DFT results

At the r²SCAN level, cubic CaZrF$_6$ (Fm-3m, cubic) shows a mass density of 2.622 g/cm3, a ⟨d$_{NN}$⟩ of 2.044 Å, a lattice parameter a of 8.533 Å and a mean bond length between the Zr site and its 6 nearest neighbours of 2.015 Å. Experiment gives it a = 8.468 Å (ordered ReO3 type, cubic, 298 K).

At the HSE level, monoclinic Ag$_2$ZnSnS$_3$Se (Cm, monoclinic) shows an effective mass of electrons of 0.16 m₀.

At the r²SCAN level, zinc-blende AlP (F-43m) (+1% biaxial strain in the (110) plane, other dimensions held) shows a computed smallest valence-to-conduction band gap at the same k-point of 3.701 eV. Measurements on unstrained AlP (F-43m) find a smallest direct gap of 3.56 eV (300 K).

At the LDA level, orthorhombic HfTi$_2$C (Cmmm, orthorhombic) shows a density of states N(E) averaged over approximately E$_F$ ± 0.2 eV of 0.799 states/eV per atom and a ⟨v$_F$⟩ of 2.889 10⁵ m/s.

At the HSE level, stannite-type Cu$_2$ZnSnSe$_4$ (biaxial ε$_∥$ = +2%, (110) plane) shows a computed energy gap of 0.48 eV. Measurements on unstrained Cu2ZnSnSe4 (I-4) find a band gap of 1.05 eV (single crystal, electrolyte electroreflectance).

According to HSE, SrPbFeBiO6 (F-43m) (on the lattice of SrPbFeNbO6) has a lowest optical phonon frequency at Γ (imaginary shown as negative) of -176.8 cm⁻¹.

At the r²SCAN level, orthorhombic Al$_2$SSe$_2$ (Imm2, orthorhombic) (in the Ga$_2$SSe$_2$ lattice) shows a computed energy gap of 2.73 eV.

At the GGA-PBEsol level, orthorhombic MnCd$_3$O$_4$ (Pmmm, orthorhombic) (remark: not the ground state) shows a density of states N(E) averaged over approximately E$_F$ ± 0.2 eV of 0.166 states/eV per atom, a spin polarisation in the vicinity of the Fermi level of 82.11 % and a largest local magnetic moment (spin contribution) of 4.186 Bohr magnetons.

According to PBEsol+DMFT, LiRhPdZn (F-43m) has a maximum long-time d-shell magnetic moment in the paramagnetic phase of 0.103 Bohr magnetons, a largest unscreened (instantaneous) d-shell local moment of 1.006 Bohr magnetons and an effective mass enhancement of 1.154.

According to r²SCAN, tetragonal Ba$_2$Ca$_6$Zn$_3$Ag (I4mm, tetragonal) has a mass density of 3.412 g/cm3, a ⟨d$_{NN}$⟩ of 3.223 Å, a lattice parameter a of 5.390 Å, a c lattice constant of 27.45 Å, an average nearest-neighbor distance around Zn (CN = 8) of 3.270 Å and an average nearest-neighbor distance around Ag (CN = 8) of 3.216 Å.

At the r²SCAN-L level, tetragonal TaNi$_2$Si$_2$ (I4/mmm, tetragonal) (10 GPa) shows a volume per atom of 12.2 Å3/atom.

At the LDA level, hexagonal BiSeBr (P6$_3$mc, hexagonal) shows a volume per atom of 29.4 Å3/atom.

At the optB88-vdW level, rhombohedral Ti$_6$CSb (R-3, rhombohedral) shows a volume per atom of 16.3 Å3/atom.

According to r²SCAN, rhombohedral Mg$_2$Cd$_5$Se$_2$Te$_5$ (R3m, rhombohedral) has a lattice parameter a of 4.528 Å, a c lattice constant of 77.50 Å, a mass density of 5.093 g/cm3 and a ⟨d$_{NN}$⟩ of 2.744 Å.

At the r²SCAN level, Pd3Si2 (R-3m) shows a density of states N(E) averaged over approximately E$_F$ ± 0.2 eV of 0.441 states/eV per atom.

According to MACE-MPA-0 (machine-learned potential), rhombohedral CsTaO$_3$ (R-3, rhombohedral) has a ΔH$_f$ of -2.75 eV atom⁻¹.

According to GGA-PBEsol, trigonal Ba$_2$SrS$_3$ (P-3m1, trigonal) has an elastic stiffness c33 of 76.85 GPa, an elastic stiffness c44 of 37.43 GPa, a ν$_H$ of 0.257, a v$_L$ (polycrystal) of 4.514 km/s, a speed of sound (shear waves, polycrystal) of 2.583 km/s and a Debye temperature from elastic constants of 274.7 K.

At the TPSSh level, cubic Cu$_3$N (Pm-3m, cubic) shows a computed energy gap of 0.68 eV. Experiment gives it a band gap of 1.75 eV.

According to LDA (VWN), cubic Y$_4$O (Pm-3m, cubic) has a computed energy gap of 0.00 eV.

At the r²SCAN0+SOC level, orthorhombic PbGe$_2$Si$_5$ (Pmm2, orthorhombic) shows a volume per atom of 22.4 Å3/atom.

At the MACE-MPA-0 (machine-learned potential) level, tetragonal YScSi (I4/mmm, tetragonal) shows a lowest optical phonon frequency at Γ (imaginary shown as negative) of 106.1 cm⁻¹.

At the GGA-PBEsol level, rhombohedral ordered MgSe$_{0.5}$Te$_{0.5}$ (R-3m, rhombohedral) (biaxial ε$_∥$ = -2.4%, (0001) plane) shows an elastic strain energy of 10.95 meV atom⁻¹ and a mean in-plane normal stress in the tension-positive convention of -3.068 GPa.

At the PBEsol+SOC level, DyAlO3 (R-3c) shows a net magnetization of 0.98 Bohr magnetons per atom.

According to GGA-PBEsol, Gd3YO (Pm-3m) (at 0.5 GPa) has a lowest optical phonon frequency at Γ (imaginary shown as negative) of 99.43 cm⁻¹.